Calculated properties

At the HSE level, PbSn$_{3}$O$_{8}$ (lead tin oxide) in Cmmm shows a calculated band gap of 1.99 eV. At the r²SCAN level, the (101) surface of Ni4Rh in I4/m shows a work function of 4.53 eV. At the r²SCAN+rVV10 level, NiIrGe2 in P21/m shows a volume of 14.5 Å³ per atom. According to r²SCANh, Pb2ThHfS6 in P21/c has a calculated least direct gap of 2.51 eV, a density of 6.68 g/cm³ and an energy above competing phases of 73 meV/atom. At the r²SCAN level, BiTi8O7 in Cmmm (remark: the magnetic order is undecided) shows a magnetic moment of 0.06 μB per atom. At the r²SCAN+U level, K$_{2}$CuV$_{2}$O$_{8}$ (potassium copper vanadium oxide) in P2$_{1}$2$_{1}$2 shows a volume of 15.5 Å³ per atom. At the r²SCAN level, WNiP$_{8}$ (tungsten nickel phosphide) in P$\bar{3}$1c shows a calculated band gap of 0.00 eV. According to r²SCAN, TaNb$_{3}$In$_{10}$ intermetallic in Amm2 has a formation energy of -0.10 eV per atom. At the r²SCAN+rVV10 level, CaLa3N in Pm-3m shows a volume of 29.3 Å³ per atom. According to r²SCAN+rVV10, Sc$_{7}$PbB$_{12}$Bi in P3m1 has a formation energy of -0.67 eV per atom. At the r²SCAN+rVV10 level, Sr4Bi6O13 in Amm2 shows a volume of 17.4 Å³ per atom. According to r²SCAN, Pd3Cd in P63/mmc has a shear modulus of 29 GPa and a Young's modulus of 82 GPa. According to r²SCAN, Sr$_{5}$In$_{4}$ intermetallic in Pnma has a formation energy of -0.47 eV per atom. At the r²SCAN level, Ti$_{3}$Mo$_{2}$GeC$_{4}$(10$\bar{1}$2) surface in P6$_{3}$/mmc shows a surface energy of 2.21 J/m². At the r²SCAN level, the (301) surface of ZnSeO4 in I-4 (remark: may be polar) shows a surface energy of 0.52 J/m². According to r²SCAN, HgTiO$_{3}$ (mercury titanium oxide) in P2$_{1}$/c has a formation energy of -2.09 eV per atom.